Computed values

| Crystal | Space group | Case | Theory | Remark | Isotropic ¹¹B hyperfine coupling constant [MHz] | ¹¹B anisotropic hyperfine constant b (A∥ = a + 2b) [MHz] |
|---|---|---|---|---|---|---|
| BN | F-43m | Cu on B's site, charge -1, spin 1/2, about Cs symmetry, nucleus: B with 4 N at 1.51 to 1.59 Å, 2.58 Å from the atom with the most spin, mean of 2 alike, the higher in isotropic coupling's size of 2 such | HSE06 hybrid DFT | in a test radical the isotropic part was over 25% off the all-electron value | -3.43 | 1.02 |